| crystal | case | theory | remark | result |
|---|---|---|---|---|
| amorphous In-Zn oxide (In:Zn = 1:5) | O atom (bonded to 2 In and 2 Zn; 3.08 Å from the defect) at an O vacancy holding one H (charge +1; as H on metal; the missing O was bonded to 2 In and 2 Zn; nearest metals Zn at 2.0 Å, In at 2.2 Å, Zn at 2.3 Å, In at 2.4 Å and In at 2.8 Å) | r2SCAN meta-GGA | such values missed their lab check; a learned potential made the glass | C_Q(¹⁷O) 3.01 MHz; η (EFG) 0.59 |
| low-density amorphous InGaZnO4 (5.24 g/cm³) | O atom (bonded to 1 In, 1 Ga and 2 Zn; 3.11 Å from the defect) at an O vacancy holding one H (charge -1; as H on metal; the missing O was bonded to 2 In and 1 Zn; nearest metals In at 1.5 Å, In at 1.8 Å, Zn at 2.1 Å, Ga at 3.3 Å and Zn at 3.5 Å) | HSE06 on r2SCAN geometries | such values missed their lab check; a learned potential made the glass; it may ionize in a larger cell; metals trap two of the electrons, and in HSE06 such forms are almost never as stable as charge +1 | C_Q(¹⁷O) 1.72 MHz |
| amorphous ternary oxide containing indium and zinc in a mole ratio of 2 to 1 | O atom (bonded to 3 In and 1 Zn; 2.84 Å from the defect) at interstitial H (charge +1; as a hydroxyl; nearest metals In at 2.6 Å, In at 2.7 Å, In at 2.7 Å, Zn at 2.8 Å and In at 2.9 Å) | HSE06 on r2SCAN geometries | such values missed their lab check; a learned potential made the glass; includes a lasting rearrangement of the glass | C_Q(¹⁷O) 2.71 MHz |
| amorphous In-Ga oxide (In:Ga = 1:5) | O atom (bonded to 1 In and 2 Ga at 1.82 to 2.08 Å) (the lower in coupling of 2 such), defect-free, quenched sample 5 | HSE06 on r2SCAN geometries | such values missed their lab check; a learned potential made the glass | C_Q(¹⁷O) 3.39 MHz |